TiCoGe (P-62m): theory against experiment

### Lattice constant a
| source | value | notes |
|---|---|---|
| DFT-PBE | 6.176 Å | calculated |
| DFT (r2SCAN) | 6.169 Å | calculated |
| DFT-PBEsol | 6.087 Å | calculated |
| lab | 6.222 Å | Fe2P type, hexagonal, X-ray diffraction |

### Lattice constant c
| source | value | notes |
|---|---|---|
| DFT (r2SCAN) | 3.69 Å | calculated |
| DFT-PBE | 3.756 Å | calculated |
| DFT-PBEsol | 3.72 Å | calculated |
| lab | 3.727 Å | Fe2P type, hexagonal, X-ray diffraction |
| lab | 3.728 Å | Fe2P type |